PBEsol+SOC gives VNb3Sc4Si4 in I-42m (remark: doubtful: it includes the strain energy of another functional's geometry) a ΔE_mix vs. P4/nmm ScNbSi and P4/nmm ScVSi of 6.540 meV atom⁻¹.